Within r2SCAN + Landauer transport, Ag at the coherent Σ3 (112)[1-10] twin STGB of Mo (bcc) (occupying Mo lattice sites, 2.74 solutes per nm²) (remark: this method missed its lab check on pure metals' clean boundaries; may not be converged) is found to have a RA_doped − RA_clean of 0.151 fΩ m², an areal resistance of 0.811 fΩ m², a mean electron reflection probability of 49.3 % and an area-normalised Landauer conductance, G/A of 0.6079 ×10¹⁵ S/m².

Within r2SCAN + Landauer transport, O_i at the asymmetric 64° GB (8 -9 1 12)/(3 2 -5 -18), hcp Ru (MLFF-screened site, rank 116 out of 159 counting from the most stable, areal solute concentration 0.8 atoms/nm²) (remark: this method missed its lab check on pure metals' clean boundaries) is found to have a RA_doped − RA_clean of 0.070 fΩ m², an areal resistance of 0.762 fΩ m², a 1 − T̄ for electrons incident from the (8 -9 1 12) grain (T̄ = mean transmission probability) of 55.9 %, a 1 − T̄ for electrons incident from the (3 2 -5 -18) grain (T̄ = mean transmission probability) of 57.7 % and an area-normalised Landauer conductance, G/A of 0.7458 ×10¹⁵ S/m².

H in fcc Cu (at the Σ3 (112)[1-10] STGB) (interstitial, 1.6 solute atoms/nm²) was studied in r2SCAN + Landauer transport (remark: this method missed its lab check on pure metals' clean boundaries; may not be converged), where its RA_doped − RA_clean equals 0.043 fΩ m², its areal resistance equals 0.148 fΩ m², its mean electron reflection probability equals 14.3 % and its area-normalised Landauer conductance, G/A equals 0.9657 ×10¹⁵ S/m².

interstitial C at the Σ9 (221)[1-10] symmetric tilt grain boundary in CsCl-type NiAl (4.06 solute atoms per nm²) was studied in LAK + Landauer transport (remark: the same calculation in r2SCAN missed its lab check on pure metals' clean boundaries; a lower structure may exist; may not be converged), where its RA_doped − RA_clean equals 0.090 fΩ m², its areal resistance equals 1.27 fΩ m², its mean electron reflection probability equals 57.4 % and its area-normalised Landauer conductance, G/A equals 0.4508 ×10¹⁵ S/m².